Calculated properties

In the lab, ZnSnSb2 (chalcopyrite, I-42d) shows a band gap of 0.4 eV (298 K). r2SCAN meta-GGA gives ZnSnSb2 (Fdd2) a theoretical energy band gap of 0.2 eV.
PET-OMAD-S (machine-learned potential) gives ordered Cd0.5Zn0.5Te (P3m1) a heat of formation of -0.4 eV per atom.